{"formula": "OSiO adsorbed on the Si-terminated Mo3Si(110) surface", "xc": "rev-vdW-DF2", "remark": "this method missed its lab check", "reaction energy to form it from the gases H2O, SiH4 and H2 [eV]": -2.56}
{"formula": "CH3N(CH2)CH2CH2N(CH3)CH3/CoSi(100) with mixed Co/Si termination", "xc": "optB88-vdW//rev-vdW-DF2", "remark": "the same calculation in rev-vdW-DF2 missed its lab check", "reaction energy to form it from the gases CH4, NH3 and H2 [eV]": 4.10}
{"formula": "CHF2 adsorbate on Ir(211)", "xc": "optB88-vdW//rev-vdW-DF2", "remark": "the same calculation in rev-vdW-DF2 missed its lab check", "reaction energy to form it from the gases HF, CH4 and H2 [eV]": 1.25}
{"formula": "CH2 on Al/Ni-terminated NiAl(110) with 8.5 preadsorbed CH3 per nm²", "case": "surface cell area 0.94 nm²", "xc": "optB88-vdW//rev-vdW-DF2", "remark": "the same calculation in rev-vdW-DF2 missed its lab check on clean surfaces; the layer rearranges into a higher form than its reference, and a lower one may exist", "E_f (vs. CH4(g), H2(g)) [eV]": 2.08, "adsorption energy difference from the bare surface (positive if weaker) [eV]": 0.58}
{"formula": "CCHC(CC)CHCHCC adsorbate on Ru(0001)", "xc": "rev-vdW-DF2", "remark": "this method missed its lab check", "E_f (vs. CH4(g), H2(g)) [eV]": 9.86}
{"formula": "flake-C10 adsorbed on Rh(111)", "case": "flake-C10: two fused rings of six bare carbon atoms", "xc": "r2SCAN+rVV10//rev-vdW-DF2", "remark": "the same calculation in rev-vdW-DF2 missed its lab check; the slab's lower magnetic state isn't used", "E_f (vs. CH4(g), H2(g)) [eV]": 18.99}
{"formula": "SiClOC(CH3)(CHC(CH3)(O)) on the Si-terminated CoSi2(111) surface", "xc": "r2SCAN+rVV10//rev-vdW-DF2", "remark": "the same calculation in rev-vdW-DF2 missed its lab check", "formation energy relative to CH4(g), H2O(g), SiH4(g), HCl(g) and H2(g) [eV]": 2.63}
{"formula": "OSiO adsorbed on the Al-terminated Al3Ti(110) surface", "xc": "RPBE//rev-vdW-DF2", "remark": "the same calculation in rev-vdW-DF2 missed its lab check; the surface itself rearranges", "reaction energy to form it from the gases H2O, SiH4 and H2 [eV]": -1.87}
{"formula": "nitrogen incorporated in place of oxygen in an amorphous oxide of In, Ga and Zn in the atomic ratio 1:3:2", "case": "O position with first-shell Ga at 1.84, 1.85 Å and Zn at 1.99 Å in the undefected host, E_F at the CB minimum, (1/2)N2 and (1/2)O2 as energy references", "xc": "HSE06", "remark": "a learned potential made the glass; not checked against measurements, and a related check on crystals missed; one site in one model", "formation energy in charge state +1 [eV]": 5.70, "formation energy in charge state -1 [eV]": 3.58}
{"formula": "chlorine incorporated in place of oxygen in an amorphous oxide of In, Ga and Zn in the atomic ratio 2:3:1", "case": "in place of O that had bonds to Ga (1.86 Å), Zn (2.05 Å) and In (2.10 and 2.30 Å), n-type limit (E_F at CBM), ½Cl2 and ½O2 reservoirs", "xc": "HSE06 (relaxed in HSE06)", "remark": "a learned potential made the glass; not checked against measurements; one site in one model; the ion has left its site, so it's more like an interstitial near a neutral vacancy", "formation energy in charge state -1 [eV]": 3.24}
{"formula": "O interstitial in amorphous InGaZnO4 (cooling rate 270 K/ps)", "case": "at a site where it rests at charge 0 as a peroxide ion, with O bonded to Ga at 1.84 Å, Zn at 2.01 Å, and O bonded to In at 2.13 Å, Fermi level at the conduction band minimum, against ½O2", "xc": "HSE06", "remark": "a learned potential made the glass; not checked against measurements, and a related check on crystals missed; a single hole may be bound too weakly; one site in one model; a lower form of another sort isn't counted", "formation energy in charge state -1 [eV]": 0.38}
{"formula": "one H substituting for O in amorphous In-Ga-Zn oxide (In:Ga:Zn = 3:2:1)", "case": "site-averaged, Fermi level at the conduction band minimum (n-type limit), ½O2 and ½H2 references", "xc": "HSE06", "remark": "a learned potential made the glass; not checked against measurements; some of its traps are shallow in r2SCAN, and may ionise in a larger cell", "formation energy in charge state -1 [eV]": 4.56}
{"formula": "CH2CH2CH2CH2CH2CH ring adsorbed on Ni(111)", "xc": "rev-vdW-DF2", "remark": "this method missed its lab check", "E_f (vs. CH4(g), H2(g)) [eV]": 4.00}
{"formula": "Cl_i in a-In-Ga-O (In:Ga = 2:1)", "case": "E_F = E_CBM, with respect to ½Cl2, site geometry at charge -1: chloride ion, d(Cl–In) = 2.51 and 2.53 Å", "xc": "HSE06", "remark": "a learned potential made the glass; not checked against measurements; one site in one model", "formation energy in charge state -1 [eV]": 0.17}
{"formula": "fluorine incorporated in place of oxygen in an amorphous Ga-Zn-O network (Ga-to-Zn ratio of 5 to 1)", "case": "O position with first-shell Ga at 1.80, 1.83 Å and Zn at 2.03 Å in the undefected host, E_F at the CB minimum, (1/2)F2 and (1/2)O2 as energy references", "xc": "HSE06 (relaxed in HSE06)", "remark": "a learned potential made the glass; not checked against measurements; one site in one model", "formation energy in charge state +1 [eV]": -0.16}
{"formula": "Ta(CH3)2(NH3)Cl2 adsorbed on N-terminated ε-TaN(10-11)", "xc": "rev-vdW-DF2", "remark": "this method missed its lab check", "E_form (ref. Ta(s), CH4(g), HCl(g), NH3(g), H2(g)) [eV]": -4.25}